Calculated properties

Formula; Space group; Case; Functional; Remark; Formation energy E_f [eV]
Ga9In2Ag; P4/mmm, no. 123; neutral indium vacancy, 24-atom cell, chemical potentials of the pure elements; DFT-r2SCAN; doubtful; 0.2
Sc5RuPd4; P4/mmm; neutral Sc-on-Ru antisite, 40-atom cell, from the pure elements; DFT-r2SCAN; doubtful; 2.5
CdHg6Te7; Cm; neutral Hg vacancy (site 6 of 6), 42-atom cell, from the pure elements; DFT (LDA); doubtful: it includes the strain energy of another functional's geometry; 1.9
Al7P2As5; Imm2, no. 44; neutral arsenic vacancy (site 3 of 3), 28-atom cell, chemical potentials of the pure elements; DFT-HSE06; -; 4.5
Sc3Pt7Si4; P-1; neutral Sc-on-Pt antisite (next to 2 Si), 28-atom cell, from the pure elements; DFT-r2SCAN; -; 0.7
Bi2SnIn9; P4/mmm, no. 123; neutral indium vacancy (site 4 of 4), 24-atom cell, chemical potentials of the pure elements; DFT-HSE06; doubtful: it includes the strain energy of another functional's geometry; 0.1
PtZrSe2Te2; P-3m1, no. 164; neutral tellurium vacancy, 24-atom cell, chemical potentials of the pure elements; mBEEF; doubtful: it includes the strain energy of another functional's geometry; 1.4
Sc10Ge3Te3; P-62m, no. 189; neutral scandium-on-tellurium antisite, 32-atom cell, chemical potentials of the pure elements; DFT-HSE06; doubtful: it includes the strain energy of another functional's geometry; 3.5
Mg2Cd3S5; Imm2; neutral Cd vacancy (site 1 of 2), 30-atom cell, from the pure elements; MACE-MPA-0 (machine-learned potential); -; 3.1
NbTi2Si2; P4/mbm, no. 127; neutral niobium vacancy, 30-atom cell, chemical potentials of the pure elements; DFT-PBEsol; -; 3.7
SnSi3O8; C2, no. 5; neutral oxygen vacancy (site 1 of 4), 24-atom cell, chemical potentials of the pure elements; DFT-PBEsol; -; 5.1
Sr4PdZn3; Pmm2; neutral Sr vacancy (next to 2 Pd and 4 Zn), 32-atom cell, from the pure elements; DFT-r2SCAN; -; 1.8
TlAu3O6; C2/m; neutral Tl interstitial, 30-atom cell, from the pure elements; MACE-MPA-0+D3(BJ) (machine-learned potential); -; 1.1
Mn3Nb2Ge; R-3m, no. 166; neutral manganese vacancy, 24-atom cell, chemical potentials of the pure elements; DFT-PBEsol; -; 2.4
RhNb4; R-3m, no. 166; neutral carbon interstitial, niobium-rich, 35 atoms/cell; N12; doubtful: it includes the strain energy of another functional's geometry; -0.3
ZnCd3Se3Te; Pmm2, no. 25; neutral cadmium vacancy (site 3 of 3), 32-atom cell, chemical potentials of the pure elements; DFT (LDA); doubtful: it includes the strain energy of another functional's geometry; 3.3
In2AsSb; P1, no. 1; neutral antimony vacancy (site 1 of 2), 32-atom cell, chemical potentials of the pure elements; DFT-PBEsol; -; 2.2
Ga4NP2As; Pmm2; neutral As vacancy, 32-atom cell, from the pure elements; DFT-PBEsol; -; 2.1
In3Pd2Sc3; P-62m, no. 189; neutral palladium vacancy, 24-atom cell, chemical potentials of the pure elements; DFT-r2SCAN; -; 2.1
Nb3TaHf2C6; P-3m1, no. 164; neutral carbon vacancy (next to 3 Hf and 3 Nb), 48-atom cell, chemical potentials of the pure elements; r2SCAN+SOC; doubtful; 1.1
scheelite-type CaSeO4; -; neutral selenium vacancy, 24-atom cell, chemical potentials of the pure elements; SevenNet-0 (machine-learned potential); -; 5.6
Ni2AuCu; I-4m2; neutral Ni vacancy (site 1 of 2), 32-atom cell, from the pure elements; DFT-PBEsol; -; 0.9
SnZn3CdO6; R3m, no. 160; neutral cadmium-on-zinc antisite (site 3 of 3), 33-atom cell, chemical potentials of the pure elements; DFT-HSE06; doubtful: it includes the strain energy of another functional's geometry; 1.0
Bi2O2ClBr; -; neutral Br vacancy in a sheet, under -2% of biaxial strain in its plane, 24-atom cell, from the pure elements; DFT-PBEsol; -; 3.0
Mo2Ti2S5Se3; P3m1, no. 156; neutral sulfur vacancy (site 4 of 5), 36-atom cell, chemical potentials of the pure elements; optPBE-vdW; doubtful: it includes the strain energy of another functional's geometry; 3.3
PtHf4Se6Te4; P3m1, no. 156; neutral selenium vacancy (site 2 of 6), 45-atom cell, chemical potentials of the pure elements; MS-B86bl; doubtful: it includes the strain energy of another functional's geometry; 3.2
Y8Si3Te3Se; R-3m, no. 166; neutral yttrium vacancy (6-fold site), 30-atom cell, chemical potentials of the pure elements; DFT-HSE06; doubtful: it includes the strain energy of another functional's geometry; 4.5
BaOsFeO6; P312; neutral O vacancy, 27-atom cell, from the pure elements; DFT-PBEsol; doubtful; 2.9
LiMnSb; P4/nmm; neutral Mn-on-Sb antisite, 24-atom cell, from the pure elements; DFT-r2SCAN; -; 4.4
SnTi2WS8; C2/m, no. 12; neutral tin-on-titanium antisite, 36-atom cell, chemical potentials of the pure elements; r2SCAN+SOC; doubtful: it includes the strain energy of another functional's geometry; 3.2
Nb2PdS2Se4; C2/m, no. 12; neutral oxygen interstitial, 27-atom cell, chemical potentials of the pure elements; optB88-vdW; doubtful: it includes the strain energy of another functional's geometry; -0.5
Zn3Cu2AuHf3; P31m, no. 157; neutral zinc vacancy, 27-atom cell, chemical potentials of the pure elements; PET-OMat-S (machine-learned potential); -; 1.6